Simulation summary

Si0.5Ge0.5(100)-(2×1), with one H on each dimer atom, etch step (*Si)2(*SiH)GeH + H2O(g) → (*Si)2GeH(OH) + *SiH2 (H2O breaking the Ge-Si dimer bond), at a site where one Ge atom starts bonded to H at 1.54, Si at 2.40, Si at 2.41, Si at 2.44 Å, 1.22 nm² cell / ωB97M-V//r2SCAN+rVV10 (remark: r2SCAN+rVV10 missed its lab check on barriers; one random arrangement of the alloy) / activation barrier (from the adsorbed state) 1.76 eV / transition-state energy (relative to the separated reactants) 1.49 eV / reverse barrier 1.54 eV / overall barrier (largest rise from any state to a later one) 1.76 eV
the Σ25 (430)[001] symmetric tilt grain boundary in CsCl-type RuAl / r²SCAN (remark: not checked against measurements; may depend on the cell's size) / work of separation 3.68 J/m²
the reaction Ta((CH3)3CN)(N(CH3)2)3(NH3)* → Ta((CH3)3CN)(N(CH3)2)3* + NH3* on N-terminated ε-TaN(10-11) / RPBE//rev-vdW-DF2 / activation barrier from the adsorbed reactant 0.25 eV
gas-phase reaction Zn(C2H5)(dmap) → ZnH(C2H5) + CH3N(CH3)CH2C(CH3)O, dmap: 1-dimethylamino-2-propoxide / RPBE//PBE0-D3(BJ) (remark: not checked against measurements) / reaction enthalpy at 298 K 82.7 kJ/mol
perovskite phase of CaZrO3, stress-free Pnma structure, pseudocubic axes a ≤ b ≤ c, single domain, 0 K, constant strain / r2SCAN+rVV10 with its own Born charges and ε∞ / static permittivity along a 48.9 / static permittivity along b 28.0 / static permittivity along c 28.0
Ni (Fm-3m), Be on Ni's site / RPBE / local moment on the solute 0.0 μB / change in the total moment from the defect -1.6 μB
β-trisilicon tetranitride, O_N, 3-coordinate N site, mean N–Si bond length 1.74 Å, spin-only moments 1 μB (charge -2) and 0 μB (charge -3), charge -3 in a higher-lying local minimum / HISS (remark: it has rearranged away from the named sites; one charge is never the lowest (negative U); such values missed their lab check) / emission width at 0 K (hole capture at charge -3) 0.66 eV
InGaZnO4 (amorphous, low density, 5.24 g/cm³), O atom (bonded to 2 In and 1 Ga; 2.74 Å from the defect) at an O vacancy (charge +2; the missing O was bonded to 2 In and 1 Ga; nearest metals In at 2.4 Å, Ga at 2.5 Å, In at 2.6 Å, Ga at 3.2 Å and In at 3.4 Å) / r²SCAN (remark: such values missed their lab check; a learned potential made the glass) / quadrupole coupling C_Q of ¹⁷O 4.37 MHz / field-gradient asymmetry η 0.74
gas-phase protolysis Rh(CH2CHCH2)3 + HN(CH3)2 → Rh(CH2CHCH2)2(N(CH3)2) + CH3CHCH2 / ωB97X-D3(BJ) / Rh-C distance (reacting bond in the first reactant) 2.13 Å / Rh-C Mayer bond order (reacting bond in the first reactant) 1.77 / Hirshfeld charge on the Rh in the first reactant 0.39 e / H-N distance (reacting bond in the second reactant) 1.01 Å / H-N Mayer bond order (reacting bond in the second reactant) 0.98
intermediate of the proton-transfer (protolysis) reaction TaBr5 + N2H4 → Ta(NH2NH)Br4 + HBr in the gas phase, singlet, of the bonds that change in the reaction only the original H-N and the new Ta-N are present / ωB97M-V//ωB97X-D3(BJ) (remark: not checked against measurements) / enthalpy at 298 K relative to the separated reactants -46.2 kJ/mol
In-Zn-O in the amorphous phase (In:Zn at. ratio 1:1), In atom (with a share of the trapped electrons; neighbours O at 2.13, 2.21, 2.29 and 2.36 Å; nearest metal Zn at 2.83 Å; 1.67 Å from the defect) at an O vacancy (charge 0; the missing O was bonded to 2 In and 1 Zn; nearest metals Zn at 1.7 Å, In at 1.7 Å, In at 2.1 Å, In at 3.2 Å and In at 3.4 Å) / r2SCAN ΔSCF (remark: not checked against measurements; a learned potential made the glass) / core-level In 3d binding-energy shift (relative to its element's mean in the defect-free film) -0.07 eV
hydroxylated monoclinic ZrO2(-111), with 4.5 bridging OH per nm², reaction O-H* + Ru(EtCp)2 → O-Ru(EtCp)* + EtCpH (Ru(EtCp)2 = bis(ethylcyclopentadienyl)ruthenium) at a full inhibitor layer of aniline (bound by aniline + OH* → C6H6N* + H2O; 2.3 per nm²), 1.33 nm² cell, gas at 10 Pa / transition-state theory on rev-vdW-DF2//r2SCAN+rVV10 (remark: not checked against measurements; from a constrained structure, not a true saddle; with estimated vibrations) / Arrhenius activation energy of the reaction from the adsorbed state (250 °C) 1.89 eV / log10 of the rate constant of the reaction from the adsorbed state in s⁻¹ (250 °C) -5.7 / log10 of the reaction probability per collision (250 °C) -16.7
orthorhombic calcium monosilicide (Cmcm), Si excess of 0.2 at.% / r2SCAN + dilute-defect thermodynamics (remark: this method missed its lab check on diffusion in compounds; uses lower magnetic states in which it wasn't relaxed) / effective activation energy at 300 °C of diffusion by the Ca vacancy, formation plus migration (along b) 1.52 eV
bare W(110), MoO2Cl2 adsorbed on a full inhibitor layer of acetylacetone (enol) (bound by Hacac → C5H7O2* + ½ H2; 2.7 per nm²), 1.48 nm² cell / transition-state theory on rev-vdW-DF2//r2SCAN+rVV10 (remark: not checked against measurements; it binds more strongly between the inhibitors; with estimated vibrations) / log10 of the rate constant of molecular desorption in s⁻¹ (250 °C) 12.8
adsorbate-free Si(100) with p(2×2) dimer buckling, reaction SiH3Cl → SiH3* + Cl*, 1.18 nm² slab cell, gas phase at 10 Pa / transition-state theory on rev-vdW-DF2//r2SCAN+rVV10 (remark: this method missed its lab check on sticking probabilities; a lower path may exist; with estimated vibrations) / log10 of the net rate per site in s⁻¹, ignoring competing reactions (150 °C) 3.0 / log10 of the net rate per site in s⁻¹, ignoring competing reactions (250 °C) 2.6 / log10 of the net rate per site in s⁻¹, ignoring competing reactions (350 °C) 2.3 / log10 of the net rate per site in s⁻¹, ignoring competing reactions (450 °C) 2.1
gaseous AlH3(PMe3), name: trihydrido(trimethylphosphine)aluminium / PBE0-D3(BJ)//ωB97X-D3(BJ) (remark: not checked against measurements; the ion is at best metastable; a dipole-bound anion wouldn't show in this basis) / adiabatic electron affinity (the anion is in loosely held pieces) -0.48 eV